First-principles data

At the r²SCAN+rVV10 level, a surface O atom (bonded to Zn and Ga, and to Al of the adsorbate; 0.4 Å below the adsorbate-free surface's top heavy atom) beside intact adsorbed AlMe2(OiPr) on amorphous InGaZnO4 with 6.9 OH groups/nm² (coverage 0.86 per nm²) (remark: one small patch, and a learned potential made the glass; the surface is metastable, as it has a lower form; a bond of the surface opens) shows a bond length O-Zn of 1.90 Å, a bond length O-Ga of 1.93 Å and a bond length O-Al (to the adsorbate) of 1.78 Å.
At the r²SCAN+rVV10 level, a surface O atom (bonded to Zn, and to Mo of the adsorbate; 0.6 Å above the adsorbate-free surface's top heavy atom) beside the adsorbed product of the step O-H* + MoO2Cl2 → O-MoO2Cl* + HCl on hydroxylated w-ZnO(0001) with a bridging OH coverage of 5.6 nm⁻² (coverage 0.92 per nm²) (remark: the slab has an unscreened polarization field; the product may have lower forms) shows a bond length O-Zn of 1.98 Å and a bond length O-Mo (to the adsorbate) of 1.78 Å.